DFT results

Task: estimate the DFT-HSE06 result for an Ag_{i} center in cubic boron nitride in F-43m, no. 216 (at the lowest point of the migration energy curve) (remark: not checked against measurements).
Answer: relaxation volume in charge state 0 23.9 Å3

Q: What does HSE06 ΔSCF on r2SCAN+rVV10 geometries give for an Al atom (bonded to 3 Cl, and to O of the surface) of intact adsorbed AlCl3 on TiO2(001) (anatase, hydroxylated, terminal OH at 4.7 nm⁻²) (surface coverage 0.78 nm⁻²) (remark: not checked against measurements; the real surface's full reconstruction is left out)?
A: The ΔE_B(Al 2p3/2) relative to Al bound to 3 Cl in AlCl3(g) is -2.43 eV.